| Formula | Symmetry | System | Functional | Remark | Result | experiment |
|---|---|---|---|---|---|---|
| Sn5Pb7Si4 | P3m1 | - | SCAN | - | density of states within about 0.4 eV of the Fermi level 0.260 states/eV per atom | - |
| WMo$_3$SeTe$_7$ | No. 6 | biaxial ε$_∥$ = +0.8%, (001) plane | r²SCAN+rVV10 | - | density of states within about 0.4 eV of the Fermi level 0.295 states/eV per atom | - |
| In6GaSb7 | R3m | +1.6% biaxial strain in the (0001) plane | DFT-r2SCAN | doubtful | density of states within about 0.4 eV of the Fermi level 0.039 states/eV per atom | - |
| ZrTi3N4 | Imma | - | DFT (LDA) | - | density of states within about 0.4 eV of the Fermi level 0.417 states/eV per atom | - |
| VWO$_5$ | No. 31 | biaxial ε$_∥$ = -1.2%, (001) plane | DFT-PBEsol | - | density of states within about 0.4 eV of the Fermi level 0.279 states/eV per atom; spin polarisation near the Fermi level 66.24 %; largest spin moment on one atom 0.674 μB; energy relative to the unstrained cell 3.164 meV/atom; mean in-plane stress, positive in tension -3.337 GPa | - |
| Fe$_3$PtPdNi | No. 38 | uniaxial [100] strain of +1.6% | DFT-PBE | - | density of states within about 0.4 eV of the Fermi level 0.809 states/eV per atom; spin polarisation near the Fermi level -54.96 %; largest spin moment on one atom 2.932 μB; energy relative to the unstrained cell 2.391 meV/atom; uniaxial stress, positive in tension 3.804 GPa | - |
| AgTiS$_2$ | No. 12 | - | DFT-PBE | - | density of states within about 0.4 eV of the Fermi level 0.386 states/eV per atom | - |
| FeZnO$_2$ | No. 12 | lattice fixed to that of FeNiO$_2$ | DFT (LDA) | doubtful | density of states within about 0.4 eV of the Fermi level 0.627 states/eV per atom | - |
| Hf$_5$CuSn$_3$ | No. 193 | - | WC | - | density of states within about 0.4 eV of the Fermi level 0.707 states/eV per atom | - |
| HfTa$_3$Si$_8$ | No. 38 | - | optB88-vdW | - | density of states within about 0.4 eV of the Fermi level 0.420 states/eV per atom | - |
| PbSi$_5$Ge$_6$ | No. 25 | - | DFT-PBEsol | doubtful | density of states within about 0.4 eV of the Fermi level 0.075 states/eV per atom | - |
| NaFe$_4$Sb$_{12}$ skutterudite | - | - | DFT-r2SCAN | - | density of states within about 0.4 eV of the Fermi level 0.406 states/eV per atom; spin polarisation near the Fermi level -73.55 %; largest spin moment on one atom 1.126 μB | ordered moment = 0.6 μB (filled skutterudite, powder, for Fe, 2 K, neutron diffraction) |
| SnSi11 | C222 | -1.6% biaxial strain in the (001) plane | DFT-r2SCAN | - | density of states within about 0.4 eV of the Fermi level 0.338 states/eV per atom; mean in-plane stress, positive in tension -3.808 GPa | - |
| Cu2SSe | P3m1 | - | DFT-r2SCAN | - | density of states within about 0.4 eV of the Fermi level 0.325 states/eV per atom | - |
| NbW$_2$MoSi$_8$ | No. 10 | biaxial ε$_∥$ = +0.75%, (010) plane | DFT (LDA) | - | density of states within about 0.4 eV of the Fermi level 0.214 states/eV per atom; energy relative to the unstrained cell 2.014 meV/atom; mean in-plane stress, positive in tension 3.200 GPa | - |
| Fe2OF3 | Pmn21 | - | DFT-r2SCAN | not the ground state; doubtful | density of states within about 0.4 eV of the Fermi level 0.478 states/eV per atom; spin polarisation near the Fermi level -100 % | - |
| TaW$_2$MoS$_8$ | No. 25 | - | r²SCAN+D3(BJ) | - | density of states within about 0.4 eV of the Fermi level 0.200 states/eV per atom | - |
| RhTi$_5$Al$_6$ | No. 123 | - | DFT (LDA) | - | density of states within about 0.4 eV of the Fermi level 0.769 states/eV per atom | - |
| CuInSnO4 | Pmc21 | - | LDA+U | - | density of states within about 0.4 eV of the Fermi level 0.143 states/eV per atom | - |
| IrNi2GeSi2 | Pm | - | vdW-DF-cx | - | density of states within about 0.4 eV of the Fermi level 0.218 states/eV per atom | - |
| Mo$_6$PbSe$_4$S$_4$ | No. 2 | biaxial ε$_∥$ = +1%, (001) plane | DFT-r2SCAN | doubtful: the average over energy may be far from the value at the Fermi level itself, and can even change the other way | density of states within about 0.4 eV of the Fermi level 0.428 states/eV per atom | - |
| Zr$_{10}$SiAsSb$_6$ | No. 162 | uniaxial [0001] strain of +2% | WC | - | density of states within about 0.4 eV of the Fermi level 0.505 states/eV per atom | - |
| V2S3Te | Imm2 | on the lattice of Mo2S3Te | DFT (LDA) | - | density of states within about 0.4 eV of the Fermi level 0.755 states/eV per atom; spin polarisation near the Fermi level -7.97 %; largest spin moment on one atom 0.499 μB | - |
| Al3N2P | P3m1 | - | LAK | - | density of states within about 0.4 eV of the Fermi level 0.041 states/eV per atom | - |